Relaxed structures from a DFT study of La on Zr's site next to a vacancy of O in ZrSiO4 (I41/amd)

They can include metastable forms and reference structures, such as a clean host or a free molecule. Learned potentials proposed many of the starting structures, and made any amorphous part.

A periodic cell (LaO119Si30Zr29, charge -2, net moment 1 μB), relaxed in DD-r2SCAN (25.7% exact exchange):
179
Lattice="-9.8774 3.2925 -8.9279 3.2925 9.8774 8.9279 9.8774 -3.2925 -8.9279" pbc="T T T"
O -0.007 1.142 -15.979
O 1.299 3.262 -14.269
O 1.204 0.006 -13.807
Zr 3.284 0 -13.385
Si 0 3.292 -13.329
O -3.357 2.073 -12.939
O 3.351 2.068 -12.938
O 0 2.075 -12.261
O 0.003 4.504 -12.264
Si -3.309 3.3 -11.893
Si 3.308 3.293 -11.893
O 2.067 0 -11.486
O 4.487 -0.015 -11.473
O 2.086 6.592 -11.458
O -4.515 3.311 -10.821
O -2.09 3.3 -10.838
O 2.092 3.296 -10.833
O 4.51 3.292 -10.815
Si 3.27 -0.003 -10.415
Zr -6.591 3.291 -10.411
Zr -0.002 3.298 -10.402
Si 3.3 6.605 -10.402
O 6.543 -1.212 -10.009
O -0.014 1.205 -9.973
O 6.548 1.2 -10.008
O 0.01 5.371 -9.971
O 3.25 1.214 -9.359
O -3.304 1.265 -9.371
O -3.254 5.377 -9.349
O 3.303 5.381 -9.349
O 3.299 7.811 -9.334
Si 6.481 -0.008 -8.935
Zr -3.297 3.297 -8.919
Zr 3.298 3.294 -8.928
Si 0.017 6.59 -8.93
O -7.786 3.29 -8.508
O -5.374 3.297 -8.493
O -1.211 3.289 -8.5
O 1.215 3.287 -8.501
O 5.369 3.28 -8.49
O 1.184 -0.012 -7.855
O 5.247 -0.002 -7.906
O -1.186 6.59 -7.854
O 1.225 6.586 -7.86
O 5.379 6.58 -7.864
O 7.614 -0.025 -7.819
Zr 3.249 -0.002 -7.435
Si -6.587 3.29 -7.432
Si 0.002 3.286 -7.442
Si 6.595 3.283 -7.441
Zr -3.253 6.583 -7.432
Zr 3.302 6.589 -7.443
O -3.304 2.065 -7.016
O 3.289 2.08 -7.02
O -3.29 4.495 -7.013
O 3.306 4.5 -7.025
O 3.292 8.615 -6.979
O 6.55 -2.091 -6.356
O 0.001 2.073 -6.38
O 6.599 2.081 -6.364
O -6.56 4.488 -6.353
O 0.004 4.5 -6.384
O 6.595 4.503 -6.386
O 0.005 8.667 -6.388
Si -3.3 3.275 -5.958
Si 3.31 3.292 -5.958
Zr 0.016 6.588 -5.959
Zr 6.585 6.576 -5.951
Si 3.288 9.863 -5.958
Zr 6.569 -0.007 -5.933
Zr -6.571 6.572 -5.934
O 2.065 -0.005 -5.52
O 4.484 -0.004 -5.532
O -4.488 6.579 -5.535
O -2.068 6.586 -5.518
O 2.088 6.568 -5.524
O 4.513 6.564 -5.53
O 8.579 -0.03 -5.341
O -4.506 3.279 -4.883
O -2.084 3.288 -4.906
O 2.091 3.293 -4.91
O 4.516 3.293 -4.889
O -2.092 9.868 -4.884
O 2.079 9.877 -4.877
O 8.672 3.352 -4.847
Si 3.282 -0.006 -4.462
Zr 0.004 3.286 -4.484
Zr 6.636 3.292 -4.459
Si -3.288 6.584 -4.463
Si 3.303 6.58 -4.465
Zr -0.007 9.884 -4.465
O 0.005 5.377 -4.064
O 0.006 7.804 -4.081
O -0.004 1.201 -4.049
O 6.538 1.22 -4.022
O 6.581 5.379 -4.039
O -6.534 7.802 -4.016
O 6.575 7.796 -4.038
O -3.297 1.217 -3.406
O 3.288 1.207 -3.404
O -3.299 5.37 -3.405
O 3.306 5.369 -3.403
O 9.864 5.397 -3.369
O -3.316 7.798 -3.404
O 3.32 7.796 -3.41
Zr -3.296 3.287 -2.986
Zr 3.309 3.287 -2.992
Zr 9.885 3.305 -3.005
Si 0.003 6.597 -3.009
Si 6.58 6.586 -2.973
Zr -3.306 9.874 -2.98
Zr 3.282 9.88 -2.974
O -1.217 3.276 -2.621
O 1.225 3.273 -2.624
O -1.222 9.876 -2.555
O 1.199 9.891 -2.554
O 5.39 3.303 -2.543
O 7.811 3.292 -2.543
O -5.37 9.898 -2.54
O -1.241 6.637 -1.993
O 1.245 6.637 -1.992
O 1.222 -0.022 -1.926
O 5.371 6.578 -1.908
O 7.79 6.596 -1.909
Si 0.005 3.291 -1.559
Si 6.604 3.296 -1.483
Zr -3.284 6.577 -1.488
Zr 3.287 6.573 -1.493
Zr 9.88 6.585 -1.49
Si -0.012 9.927 -1.489
O 3.338 2.076 -1.08
O 3.325 4.49 -1.08
O 9.879 4.511 -1.056
O -3.296 8.663 -1.063
O 3.279 8.659 -1.063
O -3.282 11.085 -1.062
O 0.004 4.596 -0.651
O 0.004 2.041 -0.569
O 6.626 4.513 -0.426
O 6.536 8.66 -0.429
O -0.008 8.755 -0.394
Zr 0.002 6.657 -0.087
Zr -0.003 0.058 0.018
Si 3.394 3.282 -0.008
Zr 6.58 6.584 0.002
Si -3.289 9.874 0
Si 3.269 9.867 0.005
O -2.098 6.555 0.395
O 2.099 6.55 0.397
O 4.509 6.569 0.433
O 8.656 6.599 0.427
O 11.073 6.593 0.416
O 4.625 3.295 1.024
O 2.261 3.262 1.108
O -2.086 9.879 1.072
O 2.066 9.872 1.076
La -0.001 3.602 1.514
Si 3.285 6.571 1.486
Si 9.87 6.593 1.487
Zr -0.009 9.818 1.509
O 6.594 5.374 1.916
O 0 7.766 1.942
O 6.569 7.793 1.914
O 3.283 7.791 2.542
O 3.283 5.37 2.565
O -3.305 11.951 2.555
Si 0.004 6.4 2.912
Si 6.572 6.583 2.98
Zr 3.274 9.862 2.984
O -1.222 9.878 3.412
O 1.206 9.874 3.413
O 5.364 6.591 4.043
O 1.212 6.648 4.087
Zr 3.25 6.582 4.472
Si -0.008 9.872 4.47
O 3.295 8.666 4.882
O 6.588 8.662 5.531
Si 3.292 9.873 5.954
O 2.072 9.858 7.004

A periodic cell (LaO119Si30Zr29, charge +1), relaxed in r2SCAN:
179
Lattice="-9.9343 3.3114 -8.9818 3.3114 9.9343 8.9818 9.9343 -3.3114 -8.9818" pbc="T T T"
O 0.001 1.102 -16.074
O 1.287 3.326 -14.355
O 1.215 -0.03 -13.892
Zr 3.301 -0.008 -13.47
Si 0 3.272 -13.387
O -3.36 2.095 -13.016
O 3.36 2.071 -13.02
O 0 2.045 -12.337
O 0.005 4.467 -12.279
Si -3.327 3.32 -11.956
Si 3.322 3.297 -11.959
O 2.088 -0.015 -11.558
O 4.531 -0.025 -11.542
O 2.083 6.612 -11.543
O -4.542 3.331 -10.879
O -2.098 3.317 -10.893
O 2.101 3.3 -10.887
O 4.539 3.297 -10.88
Si 3.298 -0.011 -10.48
Zr -6.639 3.313 -10.478
Si 3.313 6.623 -10.475
Zr 0.004 3.248 -10.423
O 6.582 1.235 -10.069
O 6.596 -1.182 -10.044
O 0.005 1.178 -10.039
O 0.004 5.408 -10.006
O 3.279 1.211 -9.412
O -3.318 1.259 -9.426
O -3.262 5.427 -9.413
O 3.316 5.395 -9.413
O 3.31 7.84 -9.406
Si 6.517 0.043 -8.969
Zr 3.329 3.299 -8.974
Zr -3.32 3.363 -8.988
Si 0.014 6.679 -8.992
O -7.841 3.318 -8.57
O -5.409 3.327 -8.553
O -1.213 3.297 -8.551
O 5.461 3.328 -8.562
O 1.226 3.301 -8.548
O 1.189 -0.035 -7.9
O 5.279 0 -7.938
O 7.663 0.05 -7.85
O 5.407 6.609 -7.915
O -1.195 6.692 -7.92
O 1.23 6.671 -7.927
Zr 3.267 -0.002 -7.478
Si -6.629 3.319 -7.484
Si 0.005 3.313 -7.476
Si 6.666 3.305 -7.472
Zr -3.272 6.644 -7.478
Zr 3.317 6.6 -7.497
O -3.324 2.146 -7.106
O 3.314 2.087 -7.061
O 3.321 4.514 -7.07
O -3.291 4.559 -7.047
O 3.317 8.638 -7.045
O 6.608 -2.073 -6.381
O 0.013 2.094 -6.408
O 6.568 2.098 -6.393
O -6.608 4.521 -6.393
O -0.008 4.54 -6.418
O 6.685 4.535 -6.415
O 0.001 8.733 -6.409
Zr -0.003 0.002 -5.994
Zr 6.581 0.017 -5.951
Si -3.313 3.331 -5.994
Si 3.312 3.304 -5.988
Zr -6.585 6.611 -5.962
Zr 0.015 6.638 -6
Zr 6.603 6.633 -6.005
Si 3.311 9.864 -5.988
O 4.501 -0.003 -5.558
O -4.508 6.619 -5.562
O -2.071 6.64 -5.555
O 2.094 6.591 -5.567
O 4.537 6.581 -5.562
O 2.065 -0.001 -5.547
O 8.647 0.022 -5.372
O 8.692 3.134 -4.958
O -4.521 3.28 -4.906
O -2.103 3.276 -4.915
O 2.09 3.306 -4.923
O 4.524 3.322 -4.908
O -2.101 9.936 -4.917
O 2.093 9.905 -4.912
Si 3.29 -0.001 -4.482
Zr 0.004 3.311 -4.495
Zr 6.608 3.302 -4.487
Si -3.296 6.626 -4.491
Si 3.314 6.598 -4.5
Zr -0.002 9.955 -4.493
O -0.027 1.217 -4.054
O 9.928 5.121 -4.135
O -0.004 5.416 -4.073
O 6.679 5.402 -4.081
O 6.628 7.834 -4.064
O 0.012 7.862 -4.103
O 6.566 1.234 -4.036
O -6.568 7.837 -4.033
O 3.292 1.219 -3.413
O -3.296 5.4 -3.422
O 3.306 5.393 -3.413
O -3.325 7.839 -3.416
O 3.33 7.817 -3.429
Zr -3.318 3.322 -3.002
Zr 3.308 3.302 -2.991
Si 6.651 6.612 -2.997
Si 0.004 6.653 -3.035
Zr -3.319 9.94 -2.999
Zr 3.312 9.902 -2.997
Zr 9.938 3.137 -2.91
O -1.241 3.344 -2.597
O 1.213 3.348 -2.597
O 5.418 3.338 -2.564
O 7.862 3.32 -2.572
O -5.409 9.945 -2.57
O -1.229 9.943 -2.578
O 1.216 9.948 -2.577
O -1.218 6.71 -1.959
O 1.224 6.701 -1.956
O 1.187 -0.029 -1.933
O 5.423 6.604 -1.928
O 7.879 6.587 -1.928
Si 6.641 3.337 -1.498
Si -0.012 3.355 -1.528
Zr -3.324 6.628 -1.509
Zr 3.33 6.594 -1.522
Si -0.007 9.989 -1.526
Zr 9.926 6.702 -1.375
O 9.936 4.551 -1.154
O 3.339 2.096 -1.081
O 3.341 4.526 -1.075
O -3.301 8.706 -1.074
O 3.285 8.671 -1.071
O -3.323 11.15 -1.081
O -0.025 2.074 -0.546
O -0.01 4.66 -0.541
O 6.656 4.557 -0.431
O 6.586 8.695 -0.438
O -0.006 8.773 -0.439
Zr 0.001 6.747 -0.138
Zr 0.008 0.005 -0.003
Si 3.413 3.307 0.001
Zr 6.588 6.626 0.013
Si -3.318 9.932 -0.013
Si 3.295 9.889 -0.001
O 4.468 6.625 0.412
O 11.134 6.649 0.444
O -1.999 6.543 0.485
O 1.989 6.525 0.493
O 8.704 6.662 0.454
O 4.652 3.304 1.037
O -2.091 9.936 1.043
O 2.268 3.317 1.126
O 2.068 9.911 1.051
Zr -0.012 10.032 1.444
La 0.001 3.392 1.549
Si 3.264 6.599 1.509
Si 9.924 6.651 1.531
O 6.611 5.42 1.92
O 6.586 7.843 1.921
O -0.004 7.858 1.995
O 3.36 5.392 2.588
O 3.248 7.832 2.566
O -3.338 12.026 2.56
Si 6.612 6.632 2.998
O -1.235 10.102 3.338
O 1.216 10.107 3.338
Si -0.004 7.321 3.499
O 1.237 6.451 4.031
O 5.399 6.64 4.074
Si -0.009 10.018 4.378
Zr 3.321 6.598 4.495
O 3.245 8.711 4.894
O 6.612 8.717 5.571
O -0.007 11.001 5.634
Si 3.27 9.92 5.987
O 2.03 9.866 7.042

A periodic cell (LaO119Si30Zr29, charge -1), relaxed in r2SCAN:
179
Lattice="-9.9343 3.3114 -8.9818 3.3114 9.9343 8.9818 9.9343 -3.3114 -8.9818" pbc="T T T"
O -0.007 1.094 -16.076
O 1.293 3.324 -14.362
O 1.213 -0.02 -13.891
Zr 3.304 -0.001 -13.468
Si -0.001 3.308 -13.396
O -3.364 2.088 -13.027
O 3.356 2.082 -13.025
O 0 2.077 -12.341
O 0 4.529 -12.331
Si -3.327 3.316 -11.966
Si 3.324 3.311 -11.967
O 2.078 -0.002 -11.559
O 2.092 6.625 -11.557
O 4.515 -0.012 -11.545
O -4.539 3.318 -10.885
O -2.101 3.308 -10.902
O 2.1 3.313 -10.899
O 4.536 3.306 -10.885
Si 3.288 -0.004 -10.48
Zr -6.629 3.31 -10.475
Zr -0.001 3.315 -10.456
Si 3.309 6.631 -10.481
O 6.585 -1.216 -10.067
O 6.578 1.215 -10.063
O -0.011 1.211 -10.037
O 0.009 5.405 -10.04
O -3.323 1.242 -9.41
O 3.268 1.219 -9.415
O -3.262 5.407 -9.418
O 3.313 5.401 -9.417
O 3.308 7.845 -9.407
Si 6.51 -0.004 -8.988
Zr -3.314 3.324 -8.978
Zr 3.315 3.304 -8.983
Si 0.019 6.63 -8.989
O -7.836 3.309 -8.564
O 5.411 3.307 -8.554
O -5.404 3.319 -8.547
O -1.219 3.311 -8.55
O 1.221 3.311 -8.55
O 1.186 -0.011 -7.901
O 5.273 -0.008 -7.948
O 7.654 -0.001 -7.864
O -1.189 6.634 -7.905
O 1.233 6.623 -7.911
O 5.407 6.614 -7.912
Zr 3.261 -0.005 -7.479
Si -6.626 3.312 -7.48
Si 0.001 3.311 -7.48
Si 6.629 3.303 -7.483
Zr -3.262 6.626 -7.481
Zr 3.318 6.602 -7.494
O -3.321 2.097 -7.059
O 3.308 2.086 -7.061
O -3.301 4.533 -7.058
O 3.323 4.515 -7.068
O 3.313 8.628 -7.031
O 6.602 -2.097 -6.4
O -0.003 2.09 -6.411
O 6.608 2.093 -6.403
O -6.61 4.52 -6.395
O 0.003 4.532 -6.411
O 6.635 4.53 -6.422
O 0.006 8.719 -6.423
Zr 6.591 -0.001 -5.969
Si -3.314 3.314 -5.988
Si 3.322 3.303 -5.989
Zr -6.593 6.616 -5.969
Zr 0.018 6.63 -5.991
Zr 6.62 6.618 -5.989
Si 3.308 9.866 -5.987
O 2.07 -0.003 -5.551
O 4.506 -0.004 -5.563
O -4.509 6.618 -5.564
O -2.073 6.629 -5.552
O 2.097 6.596 -5.557
O 4.539 6.589 -5.558
O 8.64 0.011 -5.38
O -4.53 3.311 -4.911
O -2.093 3.313 -4.923
O 2.098 3.309 -4.927
O 4.537 3.313 -4.913
O 8.727 3.306 -4.938
O -2.102 9.929 -4.917
O 2.09 9.911 -4.907
Si 3.295 -0.003 -4.486
Zr 0.003 3.319 -4.497
Zr 6.656 3.308 -4.495
Si -3.299 6.625 -4.488
Si 3.318 6.61 -4.491
Zr -0.007 9.944 -4.496
O -0.007 1.222 -4.063
O 0.004 5.42 -4.066
O 6.633 5.405 -4.07
O 6.616 7.84 -4.068
O 0.007 7.857 -4.089
O 6.571 1.229 -4.046
O -6.569 7.849 -4.044
O -3.313 1.222 -3.423
O 3.302 1.216 -3.418
O -3.302 5.407 -3.416
O 3.31 5.399 -3.412
O 9.922 5.411 -3.421
O -3.322 7.844 -3.419
O 3.326 7.833 -3.425
Zr -3.317 3.31 -2.998
Zr 3.327 3.307 -3
Zr 9.94 3.312 -3.034
Si 0.003 6.649 -3.006
Si 6.623 6.621 -2.997
Zr -3.324 9.934 -2.998
Zr 3.302 9.929 -2.99
O -1.225 3.342 -2.606
O 1.23 3.339 -2.608
O 5.423 3.325 -2.563
O 7.86 3.313 -2.586
O -5.405 9.949 -2.567
O -1.231 9.94 -2.574
O 1.209 9.952 -2.572
O 1.223 -0.024 -1.936
O 5.402 6.612 -1.926
O 7.839 6.633 -1.924
O -1.227 6.689 -1.948
O 1.23 6.688 -1.946
Si 0.003 3.348 -1.54
Si 6.651 3.318 -1.503
Zr -3.31 6.618 -1.499
Zr 3.312 6.612 -1.504
Zr 9.933 6.621 -1.502
Si -0.012 9.97 -1.507
O 3.355 2.092 -1.083
O 3.351 4.525 -1.079
O 9.939 4.536 -1.078
O -3.313 8.71 -1.07
O 3.294 8.705 -1.069
O -3.308 11.15 -1.072
O 0.002 2.069 -0.561
O 0.002 4.647 -0.562
O 6.674 4.54 -0.436
O 6.572 8.707 -0.434
O -0.008 8.754 -0.433
Zr -0.004 0.02 -0.003
Si 3.424 3.307 -0.005
Zr 6.619 6.623 -0.002
Zr 0.001 6.701 -0.03
Si -3.312 9.931 -0.003
Si 3.287 9.924 0.003
O -2.083 6.59 0.426
O 2.082 6.589 0.427
O 4.521 6.615 0.421
O 8.708 6.637 0.426
O 11.142 6.626 0.414
O 4.661 3.309 1.034
O 2.28 3.303 1.119
O -2.095 9.935 1.07
O 2.07 9.929 1.074
La 0 3.429 1.532
Si 3.306 6.613 1.498
Si 9.93 6.631 1.493
Zr -0.012 9.934 1.505
O 6.628 5.406 1.921
O 6.601 7.838 1.921
O -0.003 7.857 1.914
O 3.328 5.402 2.579
O 3.299 7.84 2.559
O -3.322 12.022 2.567
Si 0.002 6.5 2.879
Si 6.611 6.622 2.995
Zr 3.292 9.929 2.999
O -1.227 9.948 3.418
O 1.21 9.945 3.419
O 1.211 6.622 4.048
O 5.396 6.629 4.068
Zr 3.284 6.619 4.486
Si -0.009 9.936 4.489
O 3.299 8.719 4.905
O 6.621 8.714 5.567
Si 3.307 9.933 5.986
O 2.082 9.914 7.048

A periodic cell (LaO119Si30Zr29, charge -2, net moment 1 μB), relaxed in r2SCAN:
179
Lattice="-9.9343 3.3114 -8.9818 3.3114 9.9343 8.9818 9.9343 -3.3114 -8.9818" pbc="T T T"
O -0.006 1.147 -16.076
O 1.308 3.283 -14.358
O 1.212 0.005 -13.891
Zr 3.303 0 -13.466
Si 0 3.314 -13.411
O -3.376 2.082 -13.016
O 3.371 2.077 -13.015
O 0 2.088 -12.338
O 0.003 4.532 -12.336
Zr -0.011 0.004 -11.974
Si -3.328 3.317 -11.964
Si 3.327 3.311 -11.964
O 2.078 0 -11.556
O 4.515 -0.016 -11.543
O 2.095 6.631 -11.53
O -4.541 3.327 -10.884
O -2.101 3.315 -10.902
O 2.103 3.314 -10.897
O 4.538 3.31 -10.879
Si 3.289 -0.003 -10.478
Zr -6.629 3.311 -10.474
Zr -0.002 3.317 -10.464
Si 3.317 6.643 -10.466
O 6.581 -1.22 -10.07
O 6.588 1.208 -10.067
O -0.014 1.213 -10.035
O 0.01 5.402 -10.033
O 3.268 1.221 -9.415
O -3.323 1.267 -9.424
O -3.271 5.406 -9.407
O 3.32 5.411 -9.407
O 3.316 7.857 -9.392
Si 6.518 -0.008 -8.989
Zr -3.315 3.315 -8.973
Zr 3.317 3.312 -8.981
Si 0.017 6.628 -8.985
O -7.832 3.309 -8.56
O -1.218 3.308 -8.552
O 1.223 3.308 -8.552
O -5.404 3.316 -8.545
O 5.402 3.299 -8.544
O 5.276 -0.002 -7.954
O 1.191 -0.011 -7.903
O 7.66 -0.027 -7.867
O -1.194 6.629 -7.902
O 1.232 6.624 -7.908
O 5.408 6.618 -7.911
Zr 3.268 -0.002 -7.479
Si -6.625 3.309 -7.477
Si 0.002 3.306 -7.485
Si 6.633 3.302 -7.485
Zr -3.272 6.621 -7.478
Zr 3.32 6.626 -7.489
O -3.322 2.077 -7.059
O 3.309 2.091 -7.063
O -3.307 4.522 -7.056
O 3.324 4.526 -7.068
O 3.311 8.661 -7.022
O 6.589 -2.103 -6.394
O 0 2.086 -6.416
O 6.635 2.092 -6.404
O -6.598 4.514 -6.391
O 0.004 4.528 -6.42
O 6.633 4.531 -6.425
O 0.005 8.715 -6.426
Zr 6.607 -0.007 -5.968
Si -3.318 3.295 -5.993
Si 3.328 3.311 -5.993
Zr -6.609 6.611 -5.969
Zr 0.016 6.626 -5.994
Zr 6.623 6.614 -5.987
Si 3.307 9.917 -5.994
O 2.076 -0.004 -5.553
O 4.511 -0.004 -5.566
O -4.514 6.617 -5.569
O -2.078 6.624 -5.551
O 2.098 6.605 -5.558
O 4.538 6.602 -5.563
O 8.627 -0.028 -5.375
O -4.532 3.298 -4.911
O -2.094 3.307 -4.933
O 2.101 3.312 -4.937
O 4.541 3.314 -4.917
O 8.721 3.364 -4.887
O -2.103 9.924 -4.914
O 2.09 9.933 -4.907
Si 3.302 -0.005 -4.489
Zr 0.004 3.307 -4.509
Zr 6.675 3.309 -4.487
Si -3.307 6.622 -4.489
Si 3.321 6.618 -4.492
Zr -0.007 9.941 -4.493
O -0.005 1.212 -4.072
O 0.005 5.409 -4.084
O 6.619 5.409 -4.065
O 6.613 7.843 -4.064
O 0.006 7.851 -4.103
O 6.576 1.226 -4.045
O -6.572 7.846 -4.04
O -3.315 1.223 -3.426
O 3.307 1.215 -3.423
O -3.316 5.401 -3.423
O 3.322 5.4 -3.422
O 9.921 5.424 -3.394
O -3.334 7.843 -3.423
O 3.336 7.843 -3.43
Zr -3.314 3.307 -3.004
Zr 3.329 3.307 -3.009
Zr 9.942 3.322 -3.028
Si 0.003 6.638 -3.023
Si 6.618 6.624 -2.992
Zr -3.326 9.931 -2.999
O -1.225 3.302 -2.631
O 1.233 3.299 -2.634
O 5.421 3.322 -2.559
O 7.859 3.31 -2.562
O -1.231 9.931 -2.571
O 1.207 9.947 -2.57
O -5.401 9.954 -2.557
O -1.245 6.678 -1.994
O 1.249 6.679 -1.993
O 1.229 -0.02 -1.937
O 5.401 6.616 -1.919
O 7.836 6.634 -1.921
Si 0.006 3.318 -1.563
Si 6.644 3.315 -1.493
Zr -3.303 6.616 -1.497
Zr 3.306 6.612 -1.503
Zr 9.936 6.623 -1.5
Si -0.013 9.98 -1.499
O 3.357 2.088 -1.087
O 3.343 4.518 -1.086
O 9.936 4.538 -1.065
O -3.315 8.712 -1.07
O 3.298 8.709 -1.07
O -3.302 11.15 -1.07
O 0.004 2.058 -0.567
O 0.004 4.632 -0.643
O 6.666 4.539 -0.429
O 6.573 8.709 -0.431
O -0.009 8.793 -0.402
Zr 0.002 6.694 -0.078
Zr -0.003 0.058 0.016
Si 3.414 3.302 -0.008
Zr 6.618 6.622 0.002
Si -3.309 9.931 0
Si 3.288 9.925 0.005
O -2.103 6.593 0.402
O 2.104 6.589 0.403
O 4.533 6.607 0.433
O 8.705 6.637 0.428
O 11.138 6.631 0.418
O 4.654 3.314 1.03
O 2.272 3.279 1.114
O -2.097 9.935 1.077
O 2.076 9.929 1.08
La -0.001 3.605 1.526
Si 3.303 6.61 1.496
Si 9.927 6.63 1.496
Zr -0.01 9.877 1.517
O 6.631 5.404 1.926
O 0 7.814 1.948
O 6.606 7.838 1.924
O 3.303 5.4 2.58
O 3.302 7.839 2.556
O -3.324 12.018 2.57
Si 0.004 6.429 2.916
Si 6.61 6.621 2.998
Zr 3.293 9.92 3.002
O -1.23 9.935 3.43
O 1.213 9.931 3.431
O 5.395 6.631 4.068
O 1.22 6.678 4.1
Zr 3.267 6.619 4.498
Si -0.008 9.929 4.496
O 3.313 8.717 4.91
O 6.626 8.712 5.565
Si 3.311 9.931 5.99
O 2.083 9.917 7.047
